According to r²SCAN+rVV10, SrNb2O5 (space group P2/m) has a theoretical density of 5.59 g/cm³, an energy relative to competing phases of 17 meV atom⁻¹, a cohesive energy per atom of 6.77 eV/atom and a total density of states (TDOS) at E_F of 0.17 per eV per atom.

According to r²SCAN+rVV10, SbS2 (space group C2/m) has a bulk modulus of 32 GPa.

Experiment gives Ca2Si (Pnma) a density of 2.12 g/cm³ (X-ray). At the DFT-r2SCAN level, cubic Ca2Si shows a theoretical density of 1.96 g/cm³ and a cohesive energy per atom of 3.49 eV/atom.

According to DFT-r2SCAN, Ba6RuNb9O30 (space group Cmm2) has a cell volume per atom of 14 Å³ per atom.